Zr (zirconium), thin film exposing the (11-20) face, about 8 Å thick by r²SCAN -> work function 3.1 eV
NbWSe₄ (niobium tungsten selenide), two-dimensional (2D) nanosheet by GGA-PBEsol -> work function 5.4 eV